First-principles data

Crystal, Case, Theory, Remark, +3/+2 trap level above the In0.5Ga0.5As valence band edge [eV]
As vacancy close to the interface between Al2O3 and the As-terminated In0.5Ga0.5As(001) surface, "site 3.8 Å inside In0.5Ga0.5As from interface 1, where the upper (001) face of In0.5Ga0.5As, terminated by As, meets Al2O3, with 2 Ga and 2 In nearest neighbours", TASK, one site in one model; one charge is only metastable; the same calculation in HSE06 missed its lab check, -0.20